Calculated properties

Q: What does PET-MAD corrected by r2SCAN+rVV10, by classical dynamics give for CsAgBr2 [Cmcm] (element: Ag, temperature: 600, vacancies: 0) (remark: an upper limit)?
A: The log D_tr (or upper bound) for Ag in the ideal lattice at T = 600 K is -8.44 log₁₀ of cm²/s and the log₁₀ σ_Ag (ionic, 600 K, perfect crystal, MD with DFT-corrected potential, value or upper limit) is -4.10 S/cm.

Task: estimate the PET-MAD corrected by r2SCAN+rVV10, by classical dynamics result for KAg₂AcCl₆ [P1̄, No. 2] (element: Ag, temperature: 600, vacancies: 0) (remark: an upper limit).
Answer: log D_tr (or upper bound) for Ag in the ideal lattice at T = 600 K -5.17 log₁₀ of cm²/s and log₁₀ σ_Ag (ionic, 600 K, perfect crystal, MD with DFT-corrected potential, value or upper limit) -0.11 S/cm

Q: What does PET-MAD corrected by r2SCAN+rVV10, by classical dynamics give for KAgCa₂Br₆ [Cmc2₁, No. 36] (element: Ag, temperature: 600, vacancies: 0)?
A: The log D_tr (or upper bound) for Ag in the ideal lattice at T = 600 K is -5.88 log₁₀ of cm²/s, the log₁₀ σ_Ag (ionic, 600 K, perfect crystal, MD with DFT-corrected potential, value or upper limit) is -1.65 S/cm and the Ag diffusion activation energy E_a (pristine crystal, MD with a DFT-corrected MLIP) is 0.39 eV.